DFT results

Compound; Symmetry; System; Functional; Remark; Result
orthorhombic Si2N2O; -; Ar interstitial migration, q=0; CCSD(T) embedded in RPA+; this method missed its lab check; migration barrier (along [0 0 1]) 0.80 eV
hexagonal Ga3 La1 Pd2(10-11) surface; #191; top layer half a layer of Ga, then Pd; r²SCAN; -; outer atoms move out from slab middle (Ga) -0.20 Å
tetragonal ordered Ba0.5Sr0.5AgTeF; #99; Li(Sr), under the most favorable growth conditions for the defect; r²SCAN with HSE06 band edges; -; "formation energy with Fermi level at valence band top (charge 0) 1.58 eV; formation energy with Fermi level at valence band top (charge -1) 1.64 eV"
tetragonal Ge2 O1 S6 Sr2 Zn1(110) surface; #113; top layer half a layer of Zn, then 2 S, from the bulk band edges; HSE06; -; electron affinity 3.07 eV
antiperovskite Fe3PtN(110) surface; -; top layer half a layer of Fe, then FePtN; r²SCAN; -; work function 3.77 eV
cubic In7 Pt3(110) surface; #229; top layer half a layer of In, then Pt; r²SCAN; -; tensile surface stress averaged over directions 0.0 N/m
bixbyite Sc2O3; -; Sc-vacancy-assisted migration of Sc-site Ge, q=-2; r²SCAN; -; "migration barrier (in all three dimensions) 2.31 eV; top of the highest hop in which the guest moves 2.28 eV"
cubic Ca6 Hf1 O8(100) surface; #225; top layer O, then Ca4O2, from the bulk band edges; r²SCAN; -; electron affinity 0.09 eV
Cu3AsS0.417Se3.583; I-42m; random alloy; HSE06; -; calculated band gap with spin-orbit coupling 0.00 eV
Ba(AsF6)F; P-1; O on F's site, site 2i at 0.13 0.18 0.58; HSE06; -; "transition level above valence band (+1/0) 1.46 eV; transition level below conduction band (+1/0) 4.93 eV; transition level above valence band (0/-1) 2.60 eV; transition level below conduction band (0/-1) 3.78 eV"
orthorhombic Ba1 F4 Mg1; #36; O(F), 4a position (0, 0.48, 0.35), optimal growth conditions for forming this defect; r²SCAN with HSE06 band edges; -; formation energy with Fermi level in mid gap 1.39 eV
AgGaTe2; I-42d; F on Te's site; HSE06; -; "transition level above valence band (+1/-1) 0.76 eV; transition level below conduction band (+1/-1) 0.52 eV"
cubic Au1 K3 O1(210) surface; #221; top layer K2O, then KAu, from the bulk band edges; HSE06; -; ionization energy 3.22 eV
NaGaO2; Pna21; Mg on Ga's site; r²SCAN with HSE06 band edges; further charges may be stable; "zero phonon line (electron capture at charge 0) 2.59 eV; relaxation energy (electron capture at charge 0) 1.05 eV; mean phonon energy (electron capture at charge 0) 54 meV; lower bound on the Huang Rhys factor (electron capture at charge 0) 19.4; classical barrier to nonradiative capture (electron capture at charge 0) 0.56 eV; emission peak if radiative (electron capture at charge 0) 1.54 eV"
monoclinic O6 Rh1 Sr2 Y1(10-1) surface; #14; top layer O, then O and O; r²SCAN; -; work function 5.06 eV
orthorhombic Ga2 Te5; #36; V(Te), Wyckoff position 4a (0, 0.14, 0.57); r²SCAN+rVV10 with HSE06 band edges; further charges may be stable; "zero phonon line (hole capture at charge -2) 0.94 eV; relaxation energy (hole capture at charge -2) 0.49 eV; mean phonon energy (hole capture at charge -2) 8 meV; lower bound on the Huang Rhys factor (hole capture at charge -2) 60.7; classical barrier to nonradiative capture (hole capture at charge -2) 0.11 eV; emission peak if radiative (hole capture at charge -2) 0.45 eV"
orthorhombic Ba1 Mn2 O3(010) surface; #71; top layer Ba1 Mn2 O3, then Ba1 Mn2 O3; r²SCAN+U; -; surface energy 0.81 J/m2
(Ti0.75V0.25)2GaC; #194; random-alloy phase; r²SCAN; -; formation energy -0.79 eV/atom
hexagonal Ga1 Y1 Zn1(10-10) surface; #194; top layer half a layer of Y, then ZnGa; r²SCAN; -; tensile surface stress averaged over directions 0.4 N/m
GaPAs (36.4% As); #216; random-alloy phase; r²SCAN; -; volume 21.1 Å³/atom
fluorite-type SrCl2; -; Frenkel defect on the Cl sublattice; HSE06; -; formation energy (far apart and fully charged) 2.02 eV
hexagonal Fe1 Ge1 Hf1(10-10) surface; #189; top layer Hf, then Ge; r²SCAN; -; work function 3.90 eV
cubic N12 P6 S1 Zn4; #217; N(i); r²SCAN with HSE06 band edges; further charges may be stable; "unpaired electrons (charge +1) 2; unpaired electrons (charge 0) 1; unpaired electrons (charge -1) 0.00; unpaired electrons (charge -3) 0.00"
chalcopyrite-type ZnSnSb2; -; Nb(Sn); r²SCAN+rVV10 with HSE06 band edges; -; "unpaired electrons (charge 0) 1; unpaired electrons (charge -1) 2"